At the DFT (r2SCAN) level, a Zn atom (bonded to 4 O; to 5 O without the defect; 3.50 Å from the defect) at an O vacancy with one H 2.8 Å away (charge -1; as H on metal; the missing O was bonded to 3 In; the metals nearest to the vacant site are In at 1.9 Å, In at 2.0 Å, In at 2.5 Å, In at 3.1 Å and In at 3.2 Å) in amorphous In-Ga-Zn oxide (In:Ga:Zn = 4:2:3) (remark: not checked against measurements; a learned potential made the glass; metals trap two of the electrons, and in HSE06 such forms are almost never as stable as charge +1; without the cell's charged background, about 0.2 eV higher per unit of positive charge; with the core hole its sign may differ) shows a Zn 1s binding energy shift in the initial-state approximation, relative to the Zn mean in the pristine film of -0.20 eV and a change in the atom's initial-state Zn 1s binding energy on introducing the defect of 0.12 eV.
According to DFT (r2SCAN), a Zn atom (bonded to 4 O; 2.43 Å from the defect) at interstitial H (charge -1; as a hydroxyl; nearest metals Zn at 2.3 Å, Zn at 2.4 Å, Zn at 2.4 Å, In at 2.7 Å and Zn at 2.8 Å) in amorphous indium-zinc oxide (1:3 In:Zn) (remark: not checked against measurements; a learned potential made the glass; it may ionize in a larger cell; metals trap two of the electrons, and in HSE06 such forms are almost never as stable as charge +1; includes a lasting rearrangement of the glass; without the cell's charged background, about 0.2 eV higher per unit of positive charge; with the core hole its sign may differ) has a Zn 1s binding energy shift in the initial-state approximation, relative to the Zn mean in the pristine film of -0.10 eV and a change in the atom's initial-state Zn 1s binding energy on introducing the defect of 0.09 eV.
According to DFT (r2SCAN), a Zn atom (neighbours O at 1.94, 1.96, 2.06 and 2.14 Å; nearest metal Zn at 2.86 Å) in amorphous oxide with a metal composition of In:Ga:Zn = 1:1:2 (defect-free, melt-quenched sample 7) (remark: not checked against measurements; a learned potential made the glass) has a Zn 1s binding energy shift in the initial-state approximation, relative to the Zn mean in the pristine film of 0.14 eV.
According to DFT (r2SCAN), a Zn atom (neighbours O at 1.99, 2.00 and 2.03 Å; H at 1.73 Å; nearest metal Zn at 2.73 Å; 1.73 Å from the defect) at an O vacancy with one H 2.3 Å away (charge +1; as H on metal; the missing O was bonded to 1 In, 1 Ga and 1 Zn; the metals nearest to the vacant site are In at 2.1 Å, Zn at 2.4 Å, Ga at 3.3 Å, In at 3.5 Å and Zn at 3.7 Å) in low-density non-crystalline InGaZnO4 (mass density 5.24 g/cm³) (remark: not checked against measurements; a learned potential made the glass; includes a lasting rearrangement of the glass; without the cell's charged background, about 0.2 eV higher per unit of positive charge; with the core hole its sign may differ) has a Zn 1s binding energy shift in the initial-state approximation, relative to the Zn mean in the pristine film of 0.56 eV and a change in the atom's initial-state Zn 1s binding energy on introducing the defect of 0.30 eV.
According to DFT (r2SCAN), a Zn atom (bonded to 4 O; 3.63 Å from the defect) at interstitial H (charge -1; as H on metal; nearest metals Zn at 1.7 Å, In at 1.8 Å, Ga at 2.8 Å, Ga at 2.9 Å and Ga at 3.4 Å) in amorphous In-Ga-Zn oxide (In:Ga:Zn = 1:4:1) (remark: not checked against measurements; a learned potential made the glass; usually not the lowest form at this charge; without the cell's charged background, about 0.2 eV higher per unit of positive charge; with the core hole its sign may differ) has a Zn 1s binding energy shift in the initial-state approximation, relative to the Zn mean in the pristine film of -0.39 eV and a change in the atom's initial-state Zn 1s binding energy on introducing the defect of 0.12 eV.
According to DFT (r2SCAN), a Zn atom (bonded to 5 O; to 4 O without the defect; 3.74 Å from the defect) at an O vacancy holding one H (charge +1; as H on metal; the missing O was bonded to 1 Ga and 3 Zn; nearest metals Ga at 1.7 Å, Zn at 2.0 Å, Zn at 2.1 Å, Zn at 2.6 Å and Zn at 3.4 Å) in amorphous oxide with a metal composition of In:Ga:Zn = 1:3:6 (remark: not checked against measurements; a learned potential made the glass; without the cell's charged background, about 0.2 eV higher per unit of positive charge; with the core hole its sign may differ) has a Zn 1s binding energy shift in the initial-state approximation, relative to the Zn mean in the pristine film of -0.07 eV and a change in the atom's initial-state Zn 1s binding energy on introducing the defect of 0.01 eV.
At the DFT (r2SCAN) level, a Zn atom (bonded to 4 O; 2.44 Å from the defect) at interstitial H (charge +1; as a hydroxyl; nearest metals Ga at 2.4 Å, Zn at 2.4 Å, Zn at 2.6 Å, In at 2.6 Å and In at 2.7 Å) in amorphous oxide with a metal composition of In:Ga:Zn = 3:2:1 (remark: not checked against measurements; a learned potential made the glass; without the cell's charged background, about 0.2 eV higher per unit of positive charge; with the core hole its sign may differ) shows a Zn 1s binding energy shift in the initial-state approximation, relative to the Zn mean in the pristine film of 0.04 eV and a change in the atom's initial-state Zn 1s binding energy on introducing the defect of 0.14 eV.
At the DFT (r2SCAN) level, a Zn atom (bonded to 5 O; 3.98 Å from the defect) at an O vacancy (charge 0; the missing O was bonded to 2 In, 1 Ga and 1 Zn; nearest metals Zn at 1.6 Å, Ga at 1.7 Å, In at 2.4 Å, In at 2.6 Å and In at 3.5 Å) in amorphous oxide with a metal composition of In:Ga:Zn = 2:3:1 (remark: not checked against measurements; a learned potential made the glass; with the core hole its sign may differ) shows a Zn 1s binding energy shift in the initial-state approximation, relative to the Zn mean in the pristine film of 0.28 eV and a change in the atom's initial-state Zn 1s binding energy on introducing the defect of 0.20 eV.
At the DFT (r2SCAN) level, a Zn atom (bonded to 5 O; to 4 O without the defect; 2.51 Å from the defect) at interstitial H (charge -1; as a hydroxyl; nearest metals Zn at 2.5 Å, Zn at 2.7 Å, In at 2.8 Å, In at 2.8 Å and In at 3.0 Å) in amorphous indium-zinc oxide (1:1 In:Zn) (remark: not checked against measurements; a learned potential made the glass; it may ionize in a larger cell; metals trap two of the electrons, and in HSE06 such forms are almost never as stable as charge +1; without the cell's charged background, about 0.2 eV higher per unit of positive charge; with the core hole its sign may differ) shows a Zn 1s binding energy shift in the initial-state approximation, relative to the Zn mean in the pristine film of -0.02 eV and a change in the atom's initial-state Zn 1s binding energy on introducing the defect of -0.42 eV.
According to DFT (r2SCAN), a Zn atom (with a share of the trapped electrons; neighbours O at 2.01, 2.07 and 2.09 Å; nearest metal Zn at 2.61 Å; 1.6 Å from the defect) at an O vacancy (charge 0; the missing O was bonded to 4 Zn; nearest metals Zn at 1.6 Å, Zn at 1.7 Å, Zn at 1.8 Å, Zn at 2.0 Å and Zn at 3.4 Å) in amorphous In-Zn oxide (In:Zn = 1:5) (remark: not checked against measurements; a learned potential made the glass; with the core hole its sign may differ) has a Zn 1s binding energy shift in the initial-state approximation, relative to the Zn mean in the pristine film of 0.85 eV and a change in the atom's initial-state Zn 1s binding energy on introducing the defect of 0.96 eV.
According to DFT (r2SCAN), a Zn atom (bonded to 5 O; to 4 O without the defect; 3.00 Å from the defect) at an O vacancy with one H 3.4 Å away (charge -1; as H on metal; the missing O was bonded to 3 In and 1 Zn; the metals nearest to the vacant site are Ga at 1.6 Å, In at 1.7 Å, In at 2.4 Å, Zn at 3.0 Å and In at 3.6 Å) in amorphous oxide with a metal composition of In:Ga:Zn = 2:1:1 (remark: not checked against measurements; a learned potential made the glass; metals trap two of the electrons, and in HSE06 such forms are almost never as stable as charge +1; without the cell's charged background, about 0.2 eV higher per unit of positive charge; with the core hole its sign may differ) has a Zn 1s binding energy shift in the initial-state approximation, relative to the Zn mean in the pristine film of -0.43 eV and a change in the atom's initial-state Zn 1s binding energy on introducing the defect of -0.26 eV.
According to DFT (r2SCAN), a Zn atom (bonded to 4 O; 4.00 Å from the defect) at an O vacancy holding two H (charge 0; as two H on metals; the missing O was bonded to 1 Ga and 3 Zn; nearest metals Zn at 1.6 Å, Ga at 2.0 Å, Zn at 2.2 Å, Zn at 2.3 Å and Ga at 3.3 Å) in amorphous gallium-zinc oxide (1:5 Ga:Zn) (remark: not checked against measurements; a learned potential made the glass; with the core hole its sign may differ) has a Zn 1s binding energy shift in the initial-state approximation, relative to the Zn mean in the pristine film of -0.40 eV and a change in the atom's initial-state Zn 1s binding energy on introducing the defect of 0.01 eV.
According to DFT (r2SCAN), a Zn atom (bonded to 4 O and 1 H; to 4 O without the defect; 2.16 Å from the defect) at an O vacancy holding two H (charge 0; as two H on metals; the missing O was bonded to 3 In; nearest metals In at 2.0 Å, In at 2.1 Å, In at 2.2 Å, In at 3.3 Å and Zn at 3.3 Å) in amorphous indium-zinc oxide (5:1 In:Zn) (remark: not checked against measurements; a learned potential made the glass; with the core hole its sign may differ) has a Zn 1s binding energy shift in the initial-state approximation, relative to the Zn mean in the pristine film of 0.25 eV and a change in the atom's initial-state Zn 1s binding energy on introducing the defect of 0.00 eV.
According to DFT (r2SCAN), a Zn atom (bonded to 4 O; 3.78 Å from the defect) (the lower in shift of 2 such) at an O vacancy (charge +2; the missing O was bonded to 3 In; nearest metals In at 2.0 Å, In at 2.3 Å, Zn at 3.3 Å, In at 3.3 Å and In at 3.6 Å) in amorphous indium-zinc oxide (2:1 In:Zn) (remark: not checked against measurements; a learned potential made the glass; the structure isn't a minimum in HSE06; includes a lasting rearrangement of the glass; without the cell's charged background, about 0.2 eV higher per unit of positive charge; with the core hole its sign may differ) has a Zn 1s binding energy shift in the initial-state approximation, relative to the Zn mean in the pristine film of -0.13 eV and a change in the atom's initial-state Zn 1s binding energy on introducing the defect of -0.11 eV.
At the DFT (r2SCAN) level, a Zn atom (bonded to 4 O; 3.35 Å from the defect) at interstitial H (charge +1; as a hydroxyl; nearest metals In at 2.5 Å, In at 2.5 Å, In at 2.7 Å, Zn at 3.0 Å and In at 3.3 Å) in amorphous oxide with a metal composition of In:Ga:Zn = 2:1:2 (remark: not checked against measurements; a learned potential made the glass; without the cell's charged background, about 0.2 eV higher per unit of positive charge; with the core hole its sign may differ) shows a Zn 1s binding energy shift in the initial-state approximation, relative to the Zn mean in the pristine film of -0.19 eV and a change in the atom's initial-state Zn 1s binding energy on introducing the defect of 0.03 eV.
According to DFT (r2SCAN), a Zn atom (bonded to 4 O; 3.67 Å from the defect) at an O vacancy holding two H (charge +2; as one H on metal and a hydroxyl; the missing O was bonded to 2 In, 1 Ga and 1 Zn; nearest metals In at 2.2 Å, Zn at 2.2 Å, In at 2.3 Å, Ga at 2.3 Å and In at 3.4 Å) in amorphous oxide with a metal composition of In:Ga:Zn = 5:1:3 (remark: not checked against measurements; a learned potential made the glass; without the cell's charged background, about 0.2 eV higher per unit of positive charge; with the core hole its sign may differ) has a Zn 1s binding energy shift in the initial-state approximation, relative to the Zn mean in the pristine film of 0.21 eV and a change in the atom's initial-state Zn 1s binding energy on introducing the defect of 0.27 eV.
According to DFT (r2SCAN), a Zn atom (bonded to 4 O; 3.24 Å from the defect) at an O vacancy holding two H (charge 0; as two H on metals; the missing O was bonded to 2 In and 2 Zn; nearest metals Zn at 1.9 Å, In at 2.4 Å, Zn at 2.6 Å, In at 2.8 Å and Zn at 3.0 Å) in amorphous indium-zinc oxide (1:2 In:Zn) (remark: not checked against measurements; a learned potential made the glass; with the core hole its sign may differ) has a Zn 1s binding energy shift in the initial-state approximation, relative to the Zn mean in the pristine film of 0.02 eV and a change in the atom's initial-state Zn 1s binding energy on introducing the defect of 0.03 eV.
At the DFT (r2SCAN) level, a Zn atom (bonded to 4 O; 3.95 Å from the defect) at an O vacancy with one H 3.9 Å away (charge -1; as H on metal; the missing O was bonded to 1 Ga and 3 Zn; the metals nearest to the vacant site are Zn at 1.5 Å, Zn at 1.6 Å, Zn at 1.8 Å, Zn at 2.0 Å and Zn at 3.3 Å) in amorphous gallium-zinc oxide (1:2 Ga:Zn) (remark: not checked against measurements; a learned potential made the glass; metals trap two of the electrons, and in HSE06 such forms are almost never as stable as charge +1; without the cell's charged background, about 0.2 eV higher per unit of positive charge; with the core hole its sign may differ) shows a Zn 1s binding energy shift in the initial-state approximation, relative to the Zn mean in the pristine film of -0.01 eV and a change in the atom's initial-state Zn 1s binding energy on introducing the defect of 0.16 eV.
According to DFT (r2SCAN), a Zn atom (bonded to 4 O; 3.98 Å from the defect) at an O vacancy (charge +2; the missing O was bonded to 2 In and 1 Ga; nearest metals Ga at 2.2 Å, In at 2.3 Å, In at 2.4 Å, Zn at 3.0 Å and In at 3.0 Å) in amorphous oxide with a metal composition of In:Ga:Zn = 4:1:1 (remark: not checked against measurements; a learned potential made the glass; includes a lasting rearrangement of the glass; without the cell's charged background, about 0.2 eV higher per unit of positive charge; with the core hole its sign may differ) has a Zn 1s binding energy shift in the initial-state approximation, relative to the Zn mean in the pristine film of -0.06 eV and a change in the atom's initial-state Zn 1s binding energy on introducing the defect of -0.28 eV.
At the DFT (r2SCAN) level, a Zn atom (bonded to 4 O; 2.22 Å from the defect) at interstitial H (charge +1; as a hydroxyl; nearest metals Zn at 2.2 Å, Ga at 2.3 Å, Zn at 2.4 Å, Zn at 2.6 Å and Ga at 2.6 Å) in amorphous Ga-Zn oxide (Ga:Zn = 1:1) (remark: not checked against measurements; a learned potential made the glass; without the cell's charged background, about 0.2 eV higher per unit of positive charge; with the core hole its sign may differ) shows a Zn 1s binding energy shift in the initial-state approximation, relative to the Zn mean in the pristine film of -0.16 eV and a change in the atom's initial-state Zn 1s binding energy on introducing the defect of 0.18 eV.
According to DFT (r2SCAN), a Zn atom (bonded to 4 O; 3.77 Å from the defect) at interstitial H (charge -1; as H on metal; nearest metals In at 1.7 Å, Ga at 1.8 Å, Ga at 2.5 Å, Zn at 3.1 Å and Ga at 3.4 Å) in amorphous oxide with a metal composition of In:Ga:Zn = 1:2:1 (remark: not checked against measurements; a learned potential made the glass; usually not the lowest form at this charge; includes a lasting rearrangement of the glass; without the cell's charged background, about 0.2 eV higher per unit of positive charge; with the core hole its sign may differ) has a Zn 1s binding energy shift in the initial-state approximation, relative to the Zn mean in the pristine film of 0.41 eV and a change in the atom's initial-state Zn 1s binding energy on introducing the defect of 0.01 eV.
According to DFT (r2SCAN), a Zn atom (bonded to 4 O; 3.02 Å from the defect) at an O vacancy holding two H (charge 0; as two H on metals; the missing O was bonded to 2 Ga and 2 Zn; nearest metals Zn at 1.7 Å, Ga at 2.0 Å, Ga at 2.2 Å, Zn at 2.4 Å and Zn at 3.5 Å) in amorphous gallium-zinc oxide (2:1 Ga:Zn) (remark: not checked against measurements; a learned potential made the glass; with the core hole its sign may differ) has a Zn 1s binding energy shift in the initial-state approximation, relative to the Zn mean in the pristine film of 0.37 eV and a change in the atom's initial-state Zn 1s binding energy on introducing the defect of -0.02 eV.
At the DFT (r2SCAN) level, a Zn atom (bonded to 4 O; 3.33 Å from the defect) at an O vacancy with one H 3.7 Å away (charge +1; as H on metal; the missing O was bonded to 3 In and 2 Zn; the metals nearest to the vacant site are Zn at 2.2 Å, In at 2.2 Å, In at 2.3 Å, In at 2.5 Å and Zn at 2.5 Å) in amorphous oxide with a metal composition of In:Ga:Zn = 2:1:3 (remark: not checked against measurements; a learned potential made the glass; without the cell's charged background, about 0.2 eV higher per unit of positive charge; with the core hole its sign may differ) shows a Zn 1s binding energy shift in the initial-state approximation, relative to the Zn mean in the pristine film of -0.30 eV and a change in the atom's initial-state Zn 1s binding energy on introducing the defect of 0.02 eV.
At the DFT (r2SCAN) level, a Zn atom (bonded to 5 O; 2.75 Å from the defect) at an O vacancy with one H 2.4 Å away (charge -1; as H on metal; the missing O was bonded to 1 In and 2 Zn; the metals nearest to the vacant site are Zn at 1.5 Å, Zn at 1.6 Å, In at 2.4 Å, Zn at 2.8 Å and Zn at 2.9 Å) in amorphous oxide with a metal composition of In:Ga:Zn = 5:1:6 (remark: not checked against measurements; a learned potential made the glass; it may ionize in a larger cell; metals trap two of the electrons, and in HSE06 such forms are almost never as stable as charge +1; without the cell's charged background, about 0.2 eV higher per unit of positive charge; with the core hole its sign may differ) shows a Zn 1s binding energy shift in the initial-state approximation, relative to the Zn mean in the pristine film of 0.11 eV and a change in the atom's initial-state Zn 1s binding energy on introducing the defect of 0.02 eV.
According to DFT (r2SCAN), a Zn atom (with a share of the trapped electrons; neighbours O at 2.02, 2.04 and 2.08 Å; nearest metal Ga at 2.56 Å; 1.73 Å from the defect) at an O vacancy (charge 0; the missing O was bonded to 1 Ga and 2 Zn; nearest metals Ga at 1.5 Å, Zn at 1.7 Å, Zn at 2.2 Å, Zn at 3.1 Å and Zn at 3.2 Å) in amorphous oxide with a metal composition of In:Ga:Zn = 1:1:4 (remark: not checked against measurements; a learned potential made the glass; with the core hole its sign may differ) has a Zn 1s binding energy shift in the initial-state approximation, relative to the Zn mean in the pristine film of 0.67 eV and a change in the atom's initial-state Zn 1s binding energy on introducing the defect of 0.76 eV.
At the DFT (r2SCAN) level, a Zn atom (bonded to 4 O; 3.99 Å from the defect) at an O vacancy (charge +2; the missing O was bonded to 1 In and 2 Ga; nearest metals Ga at 2.1 Å, Ga at 2.2 Å, In at 2.8 Å, In at 3.4 Å and In at 3.5 Å) in amorphous oxide with a metal composition of In:Ga:Zn = 3:1:1 (remark: not checked against measurements; a learned potential made the glass; without the cell's charged background, about 0.2 eV higher per unit of positive charge; with the core hole its sign may differ) shows a Zn 1s binding energy shift in the initial-state approximation, relative to the Zn mean in the pristine film of -0.15 eV and a change in the atom's initial-state Zn 1s binding energy on introducing the defect of 0.21 eV.